DFT results

We ran DFT (r2SCAN) on Zr2N in I41/amd (remark: metallic, and in good metals electrons carry most of the heat) and found that its electronic thermal conductivity by Wiedemann Franz at 300 K is 16 W/(m K), its bulk over shear modulus is 1.84, its longitudinal sound speed is 6.64 km/s, its transverse sound speed is 3.73 km/s, its mean sound speed is 4.15 km/s, its Debye temperature is 486 K and its minimum lattice thermal conductivity is 1.2 W/(m K).
We ran DFT (r2SCAN) on Sc3IrIn2Al3 in #189 (remark: metallic, and in good metals electrons carry most of the heat) and found that its electronic thermal conductivity by Wiedemann Franz at 300 K is 31 W/(m K), its bulk over shear modulus is 1.56, its longitudinal sound speed is 5.35 km/s, its transverse sound speed is 3.14 km/s, its mean sound speed is 3.49 km/s, its Debye temperature is 386 K and its minimum lattice thermal conductivity is 0.89 W/(m K).
When ZrTiZnGa in #119 is calculated with DFT (r2SCAN) (remark: metallic, and in good metals electrons carry most of the heat), the electronic thermal conductivity by Wiedemann Franz at 300 K is 18 W/(m K), the bulk over shear modulus is 1.94, the longitudinal sound speed is 5.35 km/s, the transverse sound speed is 2.96 km/s, the mean sound speed is 3.30 km/s, the Debye temperature is 382 K and the minimum lattice thermal conductivity is 0.95 W/(m K).
We ran DFT (r2SCAN) on YAgAu2Ga2 in #164 (remark: metallic, and in good metals electrons carry most of the heat) and found that its electronic thermal conductivity by Wiedemann Franz at 300 K is 24 W/(m K), its bulk over shear modulus is 3.11, its longitudinal sound speed is 3.64 km/s, its transverse sound speed is 1.73 km/s, its mean sound speed is 1.94 km/s, its Debye temperature is 217 K and its minimum lattice thermal conductivity is 0.55 W/(m K).
We ran DFT (r2SCAN) on LaRuIrGa2 in I-4m2 (remark: metallic, and in good metals electrons carry most of the heat) and found that its electronic thermal conductivity by Wiedemann Franz at 300 K is 14 W/(m K), its bulk over shear modulus is 2.74, its longitudinal sound speed is 4.25 km/s, its transverse sound speed is 2.10 km/s, its mean sound speed is 2.36 km/s, its Debye temperature is 264 K and its minimum lattice thermal conductivity is 0.66 W/(m K).
When BaAg3Al5 in #63 is calculated with DFT (r2SCAN) (remark: metallic, and in good metals electrons carry most of the heat), the electronic thermal conductivity by Wiedemann Franz at 300 K is 22 W/(m K), the bulk over shear modulus is 2.08, the longitudinal sound speed is 4.72 km/s, the transverse sound speed is 2.55 km/s, the mean sound speed is 2.85 km/s, the Debye temperature is 308 K and the minimum lattice thermal conductivity is 0.72 W/(m K).
We ran DFT (r2SCAN) on YMn6Ge6 in #191 (remark: metallic, and in good metals electrons carry most of the heat) and found that its electronic thermal conductivity by Wiedemann Franz at 300 K (PBEsol) is 10 W/(m K), its bulk over shear modulus is 1.37, its longitudinal sound speed is 5.90 km/s, its transverse sound speed is 3.59 km/s, its mean sound speed is 3.96 km/s, its Debye temperature is 483 K and its minimum lattice thermal conductivity is 1.2 W/(m K).
We ran DFT (r2SCAN) on BaMgAl3 in #119 (remark: metallic, and in good metals electrons carry most of the heat) and found that its electronic thermal conductivity by Wiedemann Franz at 300 K is 32 W/(m K), its bulk over shear modulus is 1.29, its longitudinal sound speed is 5.51 km/s, its transverse sound speed is 3.40 km/s, its mean sound speed is 3.75 km/s, its Debye temperature is 381 K and its minimum lattice thermal conductivity is 0.80 W/(m K).